First-principles data

NaLiSrSiO$_4$ (space group I$\bar{4}$) / r2SCAN meta-GGA / lattice parameter a 5.348 Å / c 6.671 Å / mass density 3.649 g/cm³ / ⟨d$_{NN}$⟩ 1.879 Å / smallest first-neighbour distance of silicon 1.644 Å / longest Si bond length in the first coordination shell 1.644 Å
TiSnPt$_3$Se$_{10}$ (space group P3m1), at 1.5 GPa / r2SCAN+D3(BJ) / lattice parameter a 3.707 Å / c 27.02 Å / mass density 7.962 g/cm³ / ⟨d$_{NN}$⟩ 2.552 Å / ⟨d⟩ from the Ti site to its 6 NNs 2.582 Å